Computed values

## reaction 8 Al(CH3CH(CH2)CH3)3(g) + TaI5(g) → Al3Ta(s) + 5 Al(CH3CH(CH2)CH3)2I(g) + 14 CH3C(CH2)CH3(g) + 7 H2(g)
ωB97M-V with measured sublimation enthalpies and rev-vdW-DF2's formation energy of the solid results
remark: this method missed its lab check
reaction enthalpy at 298 K: 5.19 eV

## aqueous conversion of [Au(HSO4)(OH)(H2O)2]⁺ (square planar, singlet, ligand bound by 1 sulfuryl O, protonated at sulfuryl O) to [Au(SO4)(H2O)2]⁺ (square planar, singlet, ligand bound by 2 sulfuryl O), balanced by liquid water; ligand, in any protonation state: sulfate
ωB97M-V/SMD//B3LYP-D4 with no outer waters results
remark: not checked against measurements
standard Gibbs energy change at 25 °C: 8.9 kJ/mol